formula	symmetry	case	method	remark	result	experiment
Li7Mg	P-6m2	neutral lithium-site vacancy (V_Li) (site 3 of 3), 48-site supercell, μ_Mg at the Mg-rich limit	GGA-PBE	doubtful: it includes the strain energy of another functional's geometry	formation energy 0.71 eV	-
rhombohedral antimony	-	(11-20) slab, slab thickness = 6.6 Å	revPBE+D3(BJ)	-	calculated band gap 0.36 eV	bulk Sb (amorphous): band gap 0.1 eV
GST124	-	neutral tellurium-site vacancy (V_Te) (next to 3 Ge) in a sheet, cell size N_atoms = 28	GGA-PBE	-	height between the outermost atoms 11.19 Å; mean outward shift of the defect site's first shell of neighbours 0.216 Å; largest shift of a host atom 0.291 Å	-
α-alumina	-	(0001) slab, slab thickness = 6.5 Å	HSE06@PBE	-	calculated smallest direct gap 6.873 eV	bulk Al2O3 (hR10, R-3c): band gap 8.7 eV (ceramic, >99% purity)
LaB2O4Cl	P-1	-	PBEsol+D3	-	calculated band gap 4.61 eV	-
W2Mo3	C2/m	(100) slab, slab thickness = 6.4 Å	GGA-PBEsol	-	work function 4.24 eV	-
tantalum disulfide	-	phosphorus-for-sulfur substitution (P_S) in a sheet, 1 of 24 replaced	PET-OMat-S (machine-learned potential)	-	substitution energy 1.91 eV	-
SrNi2As2	I4/mmm	(100) slab, slab thickness = 6.2 Å	GGA-PBE	-	mean distance to the nearest neighbour 2.489 Å; distance between the film's outermost nuclei 4.470 Å; shortest distance between two atoms 2.249 Å	-
lithium thioindate	-	(11-20)-oriented film, thickness: approx. 8 Å, indexing: ordered cell, substitution: Te for outermost S	PBE+D4	-	ionization energy 5.79 eV	-
ZrWN2	P-6m2	(11-20) surface, 7.3 Å film	GGA-PBE	-	density of states within about 0.2 eV of the Fermi level 0.277 states/eV per atom	-
silver	R-3m	-	LDA (VWN)	-	density of states within about 0.2 eV of the Fermi level 0.274 states/eV per atom; mean Fermi velocity 13.18 10⁵ m/s	-
γ-stannous fluoride	P4_12_12	(001) slab, slab thickness = 6.2 Å	GLLB-SC	-	calculated smallest direct gap 5.218 eV	-
InGa2Al3As6	P1	neutral In-on-Al antisite (site 3 of 3), 24-atom cell, from the pure elements	GGA-PBE	-	formation energy 0.66 eV	-
Mg2CdZn2O5	Cm	-	GGA-PBEsol	-	calculated widest gap near the Fermi level 1.069 eV; calculated gap between filled and empty levels 1.069 eV	-
TiCu	-	(100) film, about 8 Å thick, with Ag for the outermost Cu	GGA-PBE	-	work function 3.71 eV	-
ε-HfH2	I4/mmm	(100) surface, 3.5 Å film	optB88-vdW	-	work function 3.11 eV	-
Hf2N2O	Cm	-	GGA-PBEsol	-	lattice constant a 13.46 Å; lattice constant b 3.241 Å; lattice constant c 8.112 Å; density 11.46 g/cm³; mean distance to the nearest neighbour 2.098 Å; β of the conventional cell 99.97 °	-
Ba2CdAs2	Cmc2_1	(100) slab, slab thickness = 4.6 Å	GGA-PBE	-	ionization energy 2.48 eV	-
LaZnSbO	-	(100)-oriented film, roughly 8 angstroms thick, using the ordered phase's crystallographic axes	GGA-PBEsol	-	lattice constant a 4.192 Å; lattice constant b 9.396 Å; mean distance to the nearest neighbour 2.444 Å; height between the outermost atoms 6.728 Å	-
hafnium titanate	I-4m2	-	GGA-PBE	-	volume 12.9 Å³/atom	-
In6Al	-	(100)-oriented film, thickness ≈ 12 Å	GGA-PBEsol	-	work function 3.76 eV	-
HgBa2CuO4	P4/mmm	antimony-for-mercury substitution (Sb_Hg), 1 of 4 replaced	DFT-LDA	doubtful	density of states within about 0.4 eV of the Fermi level 0.170 states/eV per atom	-
MnPt2Ni9	P2/m	silver-for-platinum substitution (Ag_Pt), 1 of 4 replaced	GGA-PBEsol	-	substitution energy 1.04 eV	-
BeGeP2	I-42d	-	revPBE	-	calculated widest gap near the Fermi level 0.897 eV; calculated gap between filled and empty levels 0.897 eV	-
In3Al2AsSb4	R3m	(11-20) slab, slab thickness = 8.9 Å	PBE+D3(BJ)	-	electron affinity 3.89 eV	-
CoF2	P42/mnm	neutral Co vacancy, 24-atom cell, Co-rich	GGA-PBE	doubtful: it includes the strain energy of another functional's geometry	formation energy 1.46 eV	-
β-tin nitride	P6_3/m	-	PET-OMAD-S (machine-learned potential)	-	elastic constant C11 152.2 GPa; elastic constant C12 108.5 GPa; elastic constant C13 68.74 GPa; elastic constant C33 238.2 GPa; elastic constant C44 -14.93 GPa	-
Pb5S4Se	C2/m	-	GGA-PBE	-	volume 27.6 Å³/atom	-
TaNb5C2N4	P1	neutral niobium-site vacancy (V_Nb) (site 5 of 5), 24-atom host supercell, chemical potentials taken from the elemental phases	SCAN	doubtful: it includes the strain energy of another functional's geometry	formation energy 3.27 eV	-
PbSnS2	P2_1/m	two-dimensional crystal, 1 layer thick	rev-vdW-DF2	doubtful	electron affinity 3.49 eV	-
PbCdSeTe	R3m	(11-20) surface, 4.3 Å film	r2SCAN meta-GGA	-	electron affinity 3.32 eV	-
Co2InSb	C2/m	(100) slab, slab thickness = 18.1 Å	MACE-MPA-0 (machine-learned potential)	-	surface energy 1.07 J/m2	-